Computed values

- Ba3IrO5 (P4/mbm, tetragonal): DFT (r2SCAN) volume 17 Å³ per atom
- PtGeTe (Pca21, orthorhombic): r2SCAN+rVV10 volume 21 Å³ per atom
- Fe2NbSb (Pmn21, orthorhombic): r2SCAN+rVV10 volume 16 Å³ per atom
- Y2Mn3P4 (Pnma, orthorhombic): r2SCAN+rVV10 volume 20 Å³ per atom
- CoInTeO5 (P-1, triclinic): r2SCAN+U+rVV10 volume 12 Å³ per atom
- Fe4Ga2O9 (P-3c1, trigonal): DFT (r2SCAN) volume 10 Å³ per atom
- ScBrCl (P63mc, hexagonal): r2SCAN+rVV10 volume 24 Å³ per atom
- Cu2SnPS4F (P21/c, monoclinic): r2SCAN+rVV10 volume 19 Å³ per atom
- Mn2Ga3 (I4/mmm): DFT (r2SCAN) volume 15 Å³ per atom
- Nb4Si (P42/mmc, tetragonal): DFT (r2SCAN) volume 17 Å³ per atom
- Ga2ZrO3 (P21/c, monoclinic): DFT (r2SCAN) volume 13 Å³ per atom
- FeAl2Ge (P63/mmc, hexagonal): DFT (r2SCAN) volume 14 Å³ per atom